Crystal & Space group & Functional & Remark & Result \\
\hline
Ga₂Cu₂Se₂TeS & C2, no. 5 & DFT (r2SCAN) & - & cell volume per atom 22.2 Å³/atom \\
Ni₃ScB₂ & P6/mmm, no. 191 & DFT (r2SCAN) & - & a 4.804 Å; unit-cell edge length c 3.092 Å; calculated density 6.521 g/cm^3; average distance from each atom to its closest neighbor 2.193 Å; mean nearest-neighbour (NN) distance of nickel for a coordination number of 4 2.077 Å \\
ordered Hf₁.₅Ti₀.₅Ge & Fmm2, no. 42 & WC & - & cell volume per atom 18.2 Å³/atom \\
CaSnN2 & I-42d & PET-OMAD-S (machine-learned potential) & doubtful: the cell is unstable against strain in DFT & Hill-averaged shear modulus GH 47.55 GPa; VRH Young's modulus 122.2 GPa; second-order elastic constant C11 244.9 GPa; second-order elastic constant C12 72.85 GPa; second-order elastic constant C13 64.58 GPa; second-order elastic constant C33 84.50 GPa \\